Computed values

At the r2SCAN molecular dynamics level, the recoil ejection of O from the surface of bare TiN(100) modified by 2:1 O-for-N replacement (11.2/nm²) (kick along the outward normal to the O atom, which has 2 O-Ti bonds to the surface and lies 0.08 Å below the highest atom, 0.71 nm² cell at 0 K, one trajectory after a recoil of 11.31 eV) shows a sphere-integrated magnetic moment on the O after 56.5 fs of 1.23 Bohr magnetons and a sphere-integrated magnetic moment on the O after 72.25 fs of 1.25 Bohr magnetons.